Calculations on a C atom (in a molecule with no bond to the surface; bonded to N and 3 C) of intact adsorbed tBuNH2 on am-SiO2 with a surface OH concentration of 4.1 per nm² (surface coverage 0.69 nm⁻²) with r2SCAN on r2SCAN+rVV10 geometries (remark: one small patch, and a learned potential made the glass; the surface is metastable, as it has a lower form; at best metastable, as a reacted form is lower) yield a Q_Bader of C (ground state) of 0.40 e, a Bader charge of C with the core hole (hole charge included) of -0.73 e and an increase in the adsorbate's Bader electron population with the core hole (an overestimate of the charge transfer) of 0.09.
With r2SCAN on r2SCAN+rVV10 geometries, we obtain for a C atom (bonded to 2 O and C) of intact adsorbed acetic acid on pristine surface of amorphous Al2O3 (surface coverage 0.90 nm⁻²) (remark: one small patch, and a learned potential made the glass; at best metastable, as a reacted form is lower) a Q_Bader of C (ground state) of 1.56 e.